Formula; System; Method; Remark; Reverse activation barrier from the separately adsorbed products [eV]
dissociation of adsorbed BCl₃ into adsorbed BCl₂ and Cl on B-precovered Mo(321) (23.4 B atoms per nm²); lateral cell area: 1.11 nm²; rev-vdW-DF2; "this method missed its lab check on clean surfaces' barriers; the surface itself rearranges; the layer rearranges into a lower form than its reference; the layer has a lower arrangement that the search missed; the saddle has no imaginary mode on a rigid slab; counts from the reactant's rearranged layer"; 0.33
reaction N2H4* → 2 NH2* on Ru(0001) precovered with 1.9 (EtCp) per nm²; lateral cell area: 1.59 nm²; RPBE//rev-vdW-DF2; -; 2.23